crystal, space group, case, method, remark, ΔE_f [eV per atom]
Bi2S2Se, R-3m, "two-dimensional (2D) nanosheet, 1 layer", r2SCAN+D4, -, -0.40
Rh2Pt3, I4/mmm, -, PET-MAD-S 1.6 (machine-learned potential), -, -0.06
VTi2ZrN4, R-3m, -, MACE-MPA-0 (machine-learned potential), -, -1.55
ordered ScZrSe1.5S1.5, Pm, -, r2SCAN meta-GGA, -, -1.86
Rh5Ge3, Pbam, -, HSE06 hybrid DFT, -, -0.68
PuB2C, R-3m, -, DFT (PBEsol), -, -0.48
LaRhGe, C2/m, -, HSE06 hybrid DFT, doubtful: it includes the strain energy of another functional's geometry, -1.03
V8O, P4_2/mnm, -, GAM, -, -0.37
GaAgSc2, P4/mmm, -, DFT (PBEsol), -, -0.49
RaSb2O6, P-31m, -, rMS-RPBEl, doubtful: it includes the strain energy of another functional's geometry, -1.76
Na2ThP2, P-3m1, -, DFT (PBEsol), -, -0.84
ordered Zr0.5Ti1.5CoNiGe2, Pm, -, PET-OMat-S (machine-learned potential), -, -0.65
ZnSrO2, R-3m, -, DFT (PBEsol), -, -2.04
InRu4Sc5, P4/mmm, -, PET-MAD-S 1.6 (machine-learned potential), -, -0.63
CsRb4Br5, Immm, -, PET-MAD-S 1.6 (machine-learned potential), -, -2.10
YAgTe2, P-421m, -, WC, doubtful: it includes the strain energy of another functional's geometry, -0.90
VNbC, Pnma, -, DFT (PBEsol), -, -0.48
ScPtGaAl, Cmc21, -, HSE06 hybrid DFT, doubtful: it includes the strain energy of another functional's geometry, -1.08
ordered Mg2.5Cd0.5Y4Ag, I4/mmm, -, SG4, doubtful: it includes the strain energy of another functional's geometry, -0.18
Mg6Hg4SeSTe8, Pm, -, r2SCAN meta-GGA, -, -0.75
BiNO4, Aem2, -, MACE-MPA-0+D3(BJ) (machine-learned potential), -, -0.94
six-layer hexagonal RuBaO3, -, -, r2SCAN meta-GGA, -, -2.05
Ir2Ba2SO3, Pm, -, DFT (PBEsol), -, -1.43
SrGe2O5, P-1, -, WC, doubtful: it includes the strain energy of another functional's geometry, -2.12